When Bi1 I6 Y1 (R3) is calculated with LDA, the m_e* is 1.96 m0.